| formula | symmetry | case | theory | remark | phonon thermal conductivity at 200 K [W/m-K] | phonon thermal conductivity at 400 K [W/m-K] | phonon thermal conductivity at 600 K [W/m-K] |
|---|---|---|---|---|---|---|---|
| wurtzite GaN | P63mc | Na on Ga's site, charge +1, 3 unpaired electrons, no free-carrier scattering, 1e20 defects/cm³, averaged over directions | HSE06 (partly with r2SCAN force constants) + T-matrix and Boltzmann transport | the same calculation in r2SCAN missed its lab check on dopants that give free carriers; the defect's scattering is probably a little low; leaves out scattering by the defect's spin or reorientation; the change in the bonds probably reaches beyond the atoms calculated; from a small supercell, whose images affect the defect strongly | 115 | 69.3 | 52.4 |
| monoclinic hafnium(IV) oxide | - | copper interstitial defect (Cu_i), charge +1, no free-carrier scattering, 1e20 defects/cm³, averaged over directions | PBEsol (partly with r2SCAN force constants) + T-matrix and Boltzmann transport | the same calculation in r2SCAN missed its lab check on dopants that give free carriers; the defect's scattering is probably a little low; the host's anharmonic force constants fit less well than usual | 17.5 | 8.59 | 5.91 |
| 4H-carborundum | No. 186 | substitutional titanium impurity at the carbon site (Ti_C), 4H polytype, hexagonal (h) C site, charge +1, 1 unpaired electron, Ti relaxed off the site, like an interstitial beside a vacancy, no free-carrier scattering, 1e20 defects/cm³, averaged over directions | r2SCAN + T-matrix and Boltzmann transport | this method missed its lab check on dopants that give free carriers; the defect's scattering is probably a little low; leaves out scattering by the defect's spin or reorientation | 273 | 117 | 80.9 |
| IGZO (ZnInGaO4) | No. 160 | substitutional bromine impurity at the oxygen site (Br_O), ordered model, (1 Ga + 3 Zn)-coordinated O site, charge +1, no free-carrier scattering, 1e20 defects/cm³, averaged over directions | r2SCAN + T-matrix and Boltzmann transport | this method missed its lab check on dopants that give free carriers; the defect's scattering is probably a little low; the real, disordered material conducts heat much less well | 29.3 | 13.6 | 8.95 |
| β-trisilicon tetranitride | - | carbon interstitial defect (C_i), charge -2, no free-carrier scattering, 1e20 defects/cm³, averaged over directions | r2SCAN + T-matrix and Boltzmann transport | this method missed its lab check on dopants that give free carriers; the defect's scattering is probably a little low; this method makes the pure crystal's conductivity far too high | 111 | 65.8 | 48.3 |
| α-gallium sesquioxide | No. 167 | substitutional carbon impurity at the oxygen site (C_O), charge -1, 1 unpaired electron, no free-carrier scattering, 1e20 defects/cm³, averaged over directions | r2SCAN + T-matrix and Boltzmann transport | this method missed its lab check on dopants that give free carriers; the defect's scattering is probably a little low; leaves out scattering by the defect's spin or reorientation; the change in the bonds probably reaches beyond the atoms calculated | 25.6 | 11.2 | 7.35 |
| α-aluminum(III) oxide | No. 167 | iron interstitial defect (Fe_i), charge +3, 1 unpaired electron, no free-carrier scattering, 1e20 defects/cm³, averaged over directions | PBEsol (partly with r2SCAN force constants) + T-matrix and Boltzmann transport | the same calculation in r2SCAN missed its lab check on dopants that give free carriers; the defect's scattering is probably a little low; leaves out scattering by the defect's spin or reorientation; sensitive to a small gap between the defect's levels | 42.5 | 19.8 | 13.6 |
| zinc-blende ZnSe | - | substitutional carbon impurity at the zinc site (C_Zn), neutral, 1e20 defects/cm³ | PBEsol (partly with r2SCAN force constants) + T-matrix and Boltzmann transport | the same calculation in r2SCAN missed its lab check; from a small supercell, whose images affect the defect strongly | 14.4 | 8.25 | 5.66 |
| zinc-blende gallium(III) antimonide | No. 216 | substitutional nitrogen impurity at the antimony site (N_Sb), neutral, 1e20 defects/cm³ | r2SCAN + T-matrix and Boltzmann transport | this method missed its lab check | 31.7 | 17.7 | 11.9 |
| zinc-blende InP | F-43m | interstitial C, neutral, 2 unpaired electrons, 1e20 defects/cm³ | PBEsol (partly with r2SCAN force constants) + T-matrix and Boltzmann transport | the same calculation in r2SCAN missed its lab check; leaves out scattering by the defect's spin or reorientation | 27.0 | 15.1 | 10.4 |
| wurtzite zinc monoxide | No. 186 | carbon interstitial defect (C_i), charge +1, 1 unpaired electron, no free-carrier scattering, 1e20 defects/cm³, averaged over directions | HSE06 (partly with r2SCAN force constants) + T-matrix and Boltzmann transport | the same calculation in r2SCAN missed its lab check on dopants that give free carriers; the defect's scattering is probably a little low; leaves out scattering by the defect's spin or reorientation; from a small supercell, whose images affect the defect strongly; rough, as an atom is too loosely held to be harmonic | 52.0 | 26.3 | 17.3 |
| wurtzite indium mononitride | No. 186 | substitutional arsenic impurity at the nitrogen site (As_N), neutral, 1e20 defects/cm³, averaged over directions | r2SCAN + T-matrix and Boltzmann transport | this method missed its lab check | 79.4 | 44.7 | 31.1 |
| rutile tin(IV) oxide | No. 136 | substitutional aluminum impurity at the tin site (Al_Sn), neutral, 1 unpaired electron, 1e20 defects/cm³, averaged over directions | r2SCAN + T-matrix and Boltzmann transport | this method missed its lab check; leaves out scattering by the defect's spin or reorientation; sensitive to a small gap between the defect's levels | 46.2 | 24.8 | 17.1 |
| C | Fd-3m | Co on C's site, charge -2, 3 unpaired electrons, no free-carrier scattering, 1e20 defects/cm³ | HSE06 (partly with r2SCAN force constants) + T-matrix and Boltzmann transport | the same calculation in r2SCAN missed its lab check on dopants that give free carriers; leaves out scattering by the defect's spin or reorientation; from a small supercell, whose images affect the defect strongly | 1100 | 532 | 454 |
| magnesium monoxide (MgO) | No. 225 | zinc interstitial defect (Zn_i), neutral, 1e20 defects/cm³ | PBEsol (partly with r2SCAN force constants) + T-matrix and Boltzmann transport | the same calculation in r2SCAN missed its lab check | 39.4 | 24.3 | 17.3 |
| AlSb | F-43m | Mn on Al's site, charge -1, 5 unpaired electrons, no free-carrier scattering, 1e20 defects/cm³ | PBEsol (partly with r2SCAN force constants) + T-matrix and Boltzmann transport | the same calculation in r2SCAN missed its lab check on dopants that give free carriers; the defect's scattering is probably a little low; leaves out scattering by the defect's spin or reorientation | 34.3 | 18.5 | 12.5 |